Task: estimate the r²SCAN result for PdLi2H6 (Fm-3m).
Answer: electron band mass 0.38 m₀

Q: What does GGA-PBEsol give for Rb2Li2ThO4 (C2/m)?
A: The electron band mass is 0.46 m₀.

Task: estimate the HSE12 result for CuAlSiSe4 (I-4).
Answer: electron band mass 0.27 m₀

Q: What does HSE give for ScHg2CuSe4 (I-4)?
A: The electron band mass is 0.26 m₀.